r2SCAN gives the Nb₃CaO₆ (101) surface (space group Immm) an adsorption energy of whole H2 in r2SCAN of -0.08 eV.

r2SCAN gives the orthoferrite TbFeO₃ (121) surface an adsorption energy of whole H2 in r2SCAN of -0.12 eV.

r2SCAN gives the Zn₂MgS₃ (100) surface (space group Cmc2₁) an adsorption energy of whole H2 in r2SCAN of -0.06 eV.

r2SCAN gives the (310) surface of GaTi8N4 (space group I4/m) an adsorption energy of whole H2 in r2SCAN of -0.55 eV.